Calculated properties

Q: What does r2SCAN+rVV10 give for IrTa8 (No. 139)?
A: The ΔHf is -0.2 eV per atom.

Task: estimate the r2SCAN+rVV10 result for Cu4HfTe4 (P-43m).
Answer: ΔHf -0.3 eV per atom

Q: What does r²SCAN give for Sc3SiTe2 (No. 164)?
A: The ΔHf is -1.2 eV per atom.

Q: What does r²SCAN give for Ca4Ti3SnSi4O20 (P-1)?
A: The ΔHf is -3.2 eV per atom.

Task: estimate the HSE06 result for BeMgTe2 (No. 122).
Answer: ΔHf -0.7 eV per atom

Task: estimate the r2SCANh result for O24Sb14W (No. 1).
Answer: ΔHf -1.4 eV per atom

Task: estimate the HSE06 result for Ca6HfS8 (Fm-3m).
Answer: ΔHf -2.2 eV per atom

Q: What does r²SCAN give for BHf5Sb3 (No. 193)?
A: The ΔHf is -0.7 eV per atom.

Task: estimate the r2SCAN+rVV10 result for Bi2Ge3S6 (No. 160).
Answer: ΔHf -0.2 eV per atom

Task: estimate the r²SCAN result for Ca2O8Ti3 (No. 12).
Answer: ΔHf -3.4 eV per atom

Task: estimate the PBEsol result for GaHo4S3 (No. 221).
Answer: ΔHf -1.8 eV per atom

Q: What does r2SCAN+rVV10 give for CrPS3 (No. 12)?
A: The ΔHf is -0.6 eV per atom.